DFT results

[the RPA on formation and cohesion (on r2SCAN's orbitals)] tetragonal HfTiRh2 [I4/mmm]: cohesive energy by the RPA = 6.35 eV per atom
[r2SCAN+rVV10] MgNb3S6 [P63/mcm], (0001) surface: surface energy = 0.8 J/m2
[r2SCAN+rVV10] tetragonal Rb2Zr9N9 [P4/nmm]: volume = 19 Å³/atom
[DFT-r2SCAN] orthorhombic YNiSi3 [Cmmm]: bulk modulus = 128 GPa